First-principles data

TASK run on interstitial O near the interface of monoclinic HfO2(001) on amorphous SiO2, 2.1 Å into the monoclinic HfO2 from interface 1, bonded to 1 O at charge +2, bonded to 1 Hf + 2 Si at charge -2 (remark: one site in one model; a metastable level in HSE06; includes a wider rearrangement of the stack; the defect moves or rebonds away from this site; not converged with the cell's size; the same calculation in HSE06 missed its lab check) finished: thermodynamic transition level ε(0/-1) referenced to the valence band maximum of monoclinic HfO2 = 2.64 eV, thermodynamic transition level ε(-1/-2) referenced to the valence band maximum of monoclinic HfO2 = 1.40 eV